{"compound": "cubic Na₃Hg", "space_group": "Fm3̄m", "system": "at 6 GPa", "method": "LDA", "calculated band gap [eV]": 0.00}
{"compound": "tetragonal bismuth oxybromide", "measured": "band gap 2.7 eV (matlockite, indirect, approximate value)", "method": "HSE06@PBE", "calculated band gap [eV]": 3.07}